Computed values

Compound, Space group, Case, Functional, Remark, Result, expt.
cubic ordered Na₀.₂₅Li₀.₇₅I, Pm3̄m, -, PBEsol, -, modulus of rigidity (Hill average) 12.81 GPa; Hill-averaged Young's modulus 31.91 GPa; frequency of the highest optical mode at Γ in the computed cell 181.7 cm-1; mixing energy relative to NaI and LiI in the Fm3̄m structure 21.46 meV per atom; ν (Hill average) 0.245; longitudinal sound velocity v_l (polycrystalline) 3.032 km s⁻¹, -
rock-salt AgCl, -, "manganese substitutional on silver, 1 in 16", r2SCAN, "doubtful: the moment doesn't fit the electron count, so bands are partly filled on this k-mesh", M_tot per cell 4.963 μ_B; largest single-site spin moment (m_max) 4.425 μ_B, -
orthorhombic TiGeO₄, Imm2, -, rigid-ion Morse (force field), -, V/N 15.7 Å³/atom, -
trigonal CaCd₂As₂, P3̄m1, "neutral cadmium self-interstitial, 30-atom cell", PBE, -, largest displacement of a host atom 0.158 angstrom, -
In3GaN4, P3m1, "neutral In-on-Ga antisite (site 2 of 2), 48-atom cell, from the pure elements", PBEsol, -, formation energy E_f 0.61 eV, -
MgAl, Fd-3m, "(001) surface, 8.5 Å film", PBEsol, -, calculated energy gap 0.00 eV, "bulk MgAl (phase not stated): band gap = 0 eV (metallic, no gap)"
rhombohedral Li₂TaNbO₆, R3, -, PBE, -, orientationally averaged effective hole mass (harmonic average) 1.923 m_0; mixing energy relative to LiTaO₃ and LiNbO₃ in the R3c structure 2.263 meV per atom, -
tetragonal MgCu₂SnTe₄, I4̄, "neutral antisite magnesium on the tin sublattice, 32-atom cell", PBE, -, mean outward relaxation of the nearest neighbours around the defect -0.035 angstrom; largest displacement of a host atom 0.084 angstrom, -
monoclinic Ta₅VC₆, C2/m, "(100) facet, 6.6 Å film", r2SCAN, -, work function 3.32 eV, -
lonsdaleite (C), P6₃/mmc, "(101̄0) facet, 8.7 Å film, hydrogen-capped", PBEsol, -, conduction band minimum below the vacuum level 0.85 eV, -
zinc-blende GaAs, F4̄3m, "(110) facet, 10.2 Å film", HSE06@PBE, -, calculated energy gap 1.41 eV, "bulk GaAs (cubic, F-43m): band gap = 1.4 eV (298 K)"
monoclinic HfTa₂W₃C₆, Pm, -, LDA, -, DOS near E_F (about ±0.4 eV) 0.362 states/eV per atom, -